Computed values

Within HSE06 on r²SCAN+rVV10 geometries, a freestanding (001)-oriented ZrO2 thin film 6 cation layers thick, cut from the ferroelectric orthorhombic Pca2_1 phase (polar axis c, with 2 H2O taken up on each face and 1 × (H⁺ taken off on the positive face and H⁺ added on the negative face) per 27 Å² cell) (remark: not checked against measurements; sensitive to the arrangement of H; the k-mesh can miss a band edge) is found to have an ionization energy at the positive polar face of 6.79 eV, an ionization potential (IP) of the negative polar face of 6.15 eV, an electron affinity (positive polarization face) of 1.40 eV, a χ (P⁻ surface) of 0.77 eV and a calculated electronic band gap (counting any surface states) of 5.38 eV.
Within one-shot HSE06 on r²SCAN+rVV10 orbitals and geometries, a free-standing (001) film of 6 cation layers cut from polar orthorhombic (Pca21) Hf0.5Zr0.5O2 (polar axis c, Hf and Zr in alternate planes, with 1 × (O replaced by 2 Cl) on each face per 26 Å² cell, faces named by its polarization as cut) (remark: not checked against measurements; the film left that phase as it relaxed, and what it became depends on the search; the k-mesh can miss a band edge) is found to have an ionization energy at the positive polar face of 8.21 eV, an ionization potential (IP) of the negative polar face of 8.29 eV, an electron affinity (positive polarization face) of 3.81 eV, a χ (P⁻ surface) of 3.88 eV and a calculated electronic band gap (counting any surface states) of 4.41 eV.
a slab model of the monoclinic HfO2 (111) surface (P21/c, free-standing, 5 cation layers) (1×2 cell, bare) was studied in r²SCAN+rVV10 (remark: the same calculation in HSE06 missed its lab check; the k-mesh can miss a band edge), where its ionization energy from the bulk VBM averaged over both surfaces equals 7.37 eV.